First-principles data

[LAK with a full core hole on r²SCAN geometries] amorphous phase of In-Ga-Zn-O with 3:1:1 cation stoichiometry, O atom (neighbours In at 2.06 Å (which has 7 O), In at 2.09 Å (6 O), In at 2.15 Å (5 O)), sample 1, generated by quenching, no defect introduced, smeared by 1 eV, energy axis anchored to the peak position measured for ZnO (remark: such values missed their lab check; a learned potential made the glass): oxygen K-edge XAS onset (0.25 Mb cross-section threshold) = 531.01 eV, O K-edge XAS centroid (528–548 eV) = 538.30 eV, O K-edge XAS peak position (1st of 3 peaks) = 532.9 eV, photon energy of O K-edge absorption peak 2 of 3 = 537.8 eV, E_peak (O K-edge absorption, peak 3 of 3) = 540.6 eV
[PBEsol] O at the asymmetric 31° grain boundary (-5 -3 4)/(-3 2 1) in θ-CuAl2, lowest arrangement found, 3.63 solute atoms per nm² (remark: not checked against measurements; the solute changed the boundary's structure): mean energy of segregation per solute atom from its most stable position in bulk CuAl2 (negative if exothermic) = -0.23 eV
[HSE06] quartz (SiO2) (No. 154), C atom occupying an O lattice site paired with H at an interstitial site, charge 0, spin 1/2, about C1 symmetry, nucleus: O with 2 Si at 1.61 Å, 3.3 Å from the atom with the most spin: ¹⁷O principal hyperfine coupling constant (smallest in magnitude) = -3.43 MHz, ¹⁷O HFC principal value Aii (second largest in magnitude) = -3.46 MHz, ¹⁷O HFC principal value Aii (greatest in magnitude) = -6.78 MHz, A_iso^core(¹⁷O) = 0.64 MHz
[HSE06 (partly with r²SCAN force constants) + T-matrix and Boltzmann transport] corundum (Al2O3), Ba atom occupying an Al lattice site, q = -1, Ba displaced from the lattice site, without electron-phonon scattering, isotropic average (remark: the same calculation in r2SCAN missed its lab check on dopants that give free carriers; the defect's scattering is probably a little low): defect concentration for a 10% reduction in lattice thermal conductivity at room temperature = 1.5e+19 cm^-3, defect concentration for a 50% reduction in lattice thermal conductivity at room temperature = 2.5e+20 cm^-3
[r2SCAN] amorphous phase of In-Ga-Zn-O with 5:1:6 cation stoichiometry, O atom (bonded to 4 In; 2.86 Å from the defect) at interstitial H (charge +1; as a hydroxyl; nearest metals In at 2.6 Å, In at 2.6 Å, In at 2.7 Å, In at 2.8 Å and Zn at 3.5 Å) (remark: not checked against measurements; a learned potential made the glass; includes a lasting rearrangement of the glass; without the cell's charged background, about 0.2 eV higher per unit of positive charge; with the core hole its sign may differ): initial-state oxygen 1s core-electron binding energy minus its mean value in the film without defects = 0.09 eV, ΔEB(O 1s, initial state) with respect to the same site in the defect-free cell = 0.08 eV
[optB88-vdW//PBE0-D3(BJ)] the gas-phase reaction Al(CH3CH(CH2)CH3)2(Me-amd) → Al(CH3CH(CH2)CH3)(Me-amd)(CH3) + CH3CHCH2, Me-amd: N,N'-dimethylacetamidinate (remark: the same calculation in ωB97M-V missed its lab check): ΔH_rxn at 298 K = 74.2 kJ mol⁻¹
[ωB97M-V//ωB97X-D3(BJ)] the gas-phase dissociation AsH2(OEt) → AsH(OEt) + H (remark: not checked against measurements): energy required to break the bond at T = 0 K = 2.96 eV
[B3LYP-D4/C-PCM] second intermediate in the aqueous cleavage of the Ge-Ge bond of Ge(GeH3)F2-GeH3 (a cluster model of germanium) by F⁻, 3 further explicit waters, etchant at 1 mol/L, associative path; at this point: adduct: interatomic distance r(Ge-Ge) for the bond to the departing group = 2.492 Å, Ge–O distance to the incoming group = 2.355 Å, entering group–reaction centre–leaving group bond angle = 86 deg